When V₂MoN₃ (R32) is calculated with hybrid DFT (HSE06), the bulk modulus B0 is 390 GPa.
We ran GFN1-xTB (tight binding) on In₂Ga₃As₅ (Imm2) and found that its bulk modulus B0 is 60 GPa.
When Sr₄HfGe₃O₁₂ (P-1) is calculated with DFT (r2SCAN), the bulk modulus B0 is 183 GPa.
When Pt₄Pb (I4/m) is calculated with DFT (PBEsol), the bulk modulus B0 is 209 GPa.
We ran MACE-MPA-0 (machine-learned potential) on LiFe2Si (Fm-3m) and found that its bulk modulus B0 is 130 GPa.
When Zn4SSeTe2 (R3m) is calculated with PET-OMat-S (machine-learned potential), the bulk modulus B0 is 50 GPa.
We ran MACE-MPA-0 (machine-learned potential) on WMoRuCo (Pmm2) and found that its bulk modulus B0 is 246 GPa.
We ran DFT (PBEsol) on Au₃Zn (Pm-3m) and found that its bulk modulus B0 is 159 GPa.
When YRhTe (F-43m) is calculated with DFT (LDA), the bulk modulus B0 is 118 GPa.
We ran MACE-MPA-0 (machine-learned potential) on Cd₄Se₃O (Cm) and found that its bulk modulus B0 is 47 GPa.
When Al₃Co₂ (P-3m1) is calculated with PET-OMat-S (machine-learned potential), the bulk modulus B0 is 136 GPa.
We ran DFT (PBEsol) on Rb₂K₂BeAs₂ (R-3m) and found that its bulk modulus B0 is 16 GPa.